Simulation summary

| crystal | case | theory | remark | result |
|---|---|---|---|---|
| an isolated pair of neutral Zn and Tc atoms | lowest electronic state found, head-on collision, by centre-of-mass energy | scalar-relativistic MP2 | not checked against measurements | minimum approach distance at an energy of 1000 eV 0.610 Å; minimum approach distance at an energy of 3000 eV 0.4357 Å |
| isolated neutral Zr–Re atom pair | lowest electronic state found, head-on collision, by centre-of-mass energy | scalar-relativistic PBE0 | not checked against measurements | minimum approach distance at an energy of 300 eV 0.938 Å; minimum approach distance at an energy of 1000 eV 0.706 Å; minimum approach distance at an energy of 3000 eV 0.520 Å |
| an isolated pair of neutral Ar and Cr atoms | lowest electronic state found, head-on collision, by centre-of-mass energy | scalar-relativistic LDA | not checked against measurements | minimum approach distance at an energy of 1000 eV 0.4764 Å; minimum approach distance at an energy of 3000 eV 0.3172 Å |
| isolated neutral Li–Y atom pair | lowest electronic state found, head-on collision, by centre-of-mass energy | scalar-relativistic ωB97M-V | not checked against measurements | minimum approach distance at an energy of 1 eV 1.986 Å; minimum approach distance at an energy of 3 eV 1.645 Å; minimum approach distance at an energy of 10 eV 1.302 Å; minimum approach distance at an energy of 30 eV 1.023 Å; minimum approach distance at an energy of 100 eV 0.724 Å; minimum approach distance at an energy of 300 eV 0.501 Å |
| an isolated pair of neutral Mg and Ag atoms | lowest electronic state found, head-on collision, by centre-of-mass energy | scalar-relativistic PBE0 | not checked against measurements | minimum approach distance at an energy of 1000 eV 0.514 Å; minimum approach distance at an energy of 3000 eV 0.3437 Å |
| isolated neutral Ga–Pt atom pair | lowest electronic state found, head-on collision, by centre-of-mass energy | scalar-relativistic r2SCAN | not checked against measurements; lacks spin-orbit coupling, which matters here | minimum approach distance at an energy of 1 eV 1.736 Å; minimum approach distance at an energy of 3 eV 1.679 Å; minimum approach distance at an energy of 10 eV 1.551 Å; minimum approach distance at an energy of 30 eV 1.370 Å; minimum approach distance at an energy of 100 eV 1.130 Å |
| an isolated pair of neutral K and Ir atoms | lowest electronic state found, head-on collision, by centre-of-mass energy | scalar-relativistic PBE0 | not checked against measurements; lacks spin-orbit coupling, which matters here | minimum approach distance at an energy of 1 eV 1.900 Å; minimum approach distance at an energy of 3 eV 1.750 Å; minimum approach distance at an energy of 10 eV 1.540 Å; minimum approach distance at an energy of 30 eV 1.327 Å; minimum approach distance at an energy of 100 eV 1.071 Å |
| isolated neutral Rb–Hf atom pair | lowest electronic state found, head-on collision, by centre-of-mass energy | scalar-relativistic ωB97M-V | not checked against measurements; lacks spin-orbit coupling, which matters here | minimum approach distance at an energy of 1 eV 2.517 Å; minimum approach distance at an energy of 3 eV 2.175 Å; minimum approach distance at an energy of 10 eV 1.822 Å; minimum approach distance at an energy of 30 eV 1.515 Å; minimum approach distance at an energy of 100 eV 1.195 Å |